formula & symmetry & case & measured & functional & remark & result \\
\hline
Bi(SeO3)Cl & P212121 & - & - & r²SCAN+rVV10 & - & computed band gap 3.8 eV \\
Ca3(BO3)2 & R-3c & - & - & r²SCAN0, of the electrons alone, at long wavelengths & - & birefringence 0.097; n 1.676 \\
Zr2NiRu & Fm-3m & - & - & Meep, on r²SCAN & - & WGP ER (λ = 365 nm) 40.9 dB; transmission of the wire grid at 365 nm 63 % \\
TlCa2IrO6 & C2/m & - & - & r²SCAN & - & total magnetic moment per atom 0.0 μ_B/atom \\
CaAg4Al8 & I4/mmm & - & - & r²SCAN & - & bulk modulus B$_0$ 90 GPa \\
magnesium hafnate (MgHfO$_3$) & No. 148 & (10$\bar{1}$4) slab & - & r²SCAN & - & γ$_{surf}$ 1.2 J/m² \\
bismuthinite (Bi2S3) & Pnma & - & formation enthalpy -143 kJ/mol (298 K) & r²SCAN+rVV10 & - & heat of formation -0.5 eV atom⁻¹ \\
FeGa$_2$Al$_6$ & No. 189 & - & - & r²SCAN+rVV10 & - & width of the hyperbolic energy window 0.00 eV; CIELAB chroma 3; lightness L* 86; colour coordinate a* 0.00; CIE 1976 colour parameter b* -3; lowest plasma energy E$_p$ over electric-field directions 2.80 eV \\
La$_3$BiO$_6$ & No. 14 & - & - & r²SCAN & - & heat of formation -3.0 eV atom⁻¹ \\
(031)-oriented Co$_4$Ir$_5$ surface & No. 71 & - & - & r²SCAN & - & electron work function 4.8 eV \\
RuSn$_2$ & No. 140 & - & - & PBEsol & - & heat of formation -0.2 eV atom⁻¹ \\
(001)-oriented MnP-type palladium monogermanide surface & No. 62 & - & - & r²SCAN & - & γ$_{surf}$ 1.1 J/m² \\
NiTiF$_6$ & No. 148 & - & - & r²SCAN & - & shear modulus μ 34 GPa; modulus of elasticity in tension 69 GPa \\
olivine-type Mg$_2$GeS$_4$ & - & - & - & the Bethe-Salpeter equation (on r²SCAN's bands) & - & BSE-calculated electron–hole binding energy of the lowest-lying spin-singlet exciton 0.412 eV; E(S$_1$) − E(T$_1$) 182.8 meV; offset above S$_1$ of the lowest singlet exciton that is not optically dark 205 meV \\
magnesium tetraboride (MgB$_4$) & No. 62 & gap: HSE06, wavelength: 365, pitch: 164, height: 292 & - & an index that was given by hand & with an index that was given by hand & zone efficiency of a planar lens at 365 nm 13 %; real part of the film's complex refractive index at 365 nm 3.00; k$_{film}$(365 nm) 0.81 \\
Ba$_2$GeTe$_2$Se$_2$ & No. 11 & - & - & r²SCAN & - & computed Kane energy parameter of the lowest vertical band-to-band transition 0.39 eV \\